First-principles data

rhombohedral Al1 W3 Zr2 (R-3m) by r²SCAN+SOC → density of states within about 0.2 eV of the Fermi level 0.892 states/eV per atom
L12 Pt₃Al by DFT (LDA) → density of states within about 0.2 eV of the Fermi level 0.649 states/eV per atom, mean Fermi velocity 3.949 10⁵ m/s
tetragonal Hf1 Mg1 (P4/nmm) by DFT-r2SCAN → density of states within about 0.2 eV of the Fermi level 0.415 states/eV per atom, mean Fermi velocity 4.836 10⁵ m/s, Drude plasma energy (mean over directions) 3.889 eV, Drude plasma energy (in the basal plane) 4.323 eV, Drude plasma energy (along c) 2.829 eV, resistivity times mean free path, ρλ (mean over directions) 21.52 10⁻¹⁶ Ω m²
tetragonal Fe1 Mg1 N1 Ni2 (P4/mmm) by DFT-PBEsol → density of states within about 0.2 eV of the Fermi level 0.632 states/eV per atom, spin polarisation near the Fermi level 33.45 %, shear modulus (Hill average) 86.69 GPa, Young's modulus (Hill average) 225.5 GPa, elastic constant C11 329.0 GPa, elastic constant C12 111.7 GPa
hexagonal Al3 Ga2 Mg3 Zn1 (P-62m) by rev-vdW-DF2 → density of states within about 0.2 eV of the Fermi level 0.321 states/eV per atom
orthorhombic Ag2 Ba2 In1 (Immm) by DFT-r2SCAN → density of states within about 0.2 eV of the Fermi level 0.649 states/eV per atom, Drude plasma energy (mean over directions) 3.387 eV, resistivity times mean free path, ρλ (mean over directions) 20.18 10⁻¹⁶ Ω m²
hexagonal Al1 B4 Mo1 (P6/mmm), uniaxial strain ∥ [1-100]: -2.4%, transverse dimensions constant by DFT-HSE06 → density of states within about 0.2 eV of the Fermi level 0.252 states/eV per atom, energy relative to the unstrained cell 9.298 meV/atom, uniaxial stress, positive in tension -15.04 GPa
tetragonal Cd1 Ir1 Zn2 (I-4m2) by r²SCAN+SOC → density of states within about 0.2 eV of the Fermi level 0.344 states/eV per atom, mean Fermi velocity 6.176 10⁵ m/s